Simulation summary

According to Boltzmann equation in PET-MAD, on a structure that the potential relaxed and DFT didn't, RbHfBO4 (P-62m) (temperature: 300) has a mean width of the phonons, as a share of their frequency, at 300 K by the Boltzmann equation in a learned potential of 12.6 %.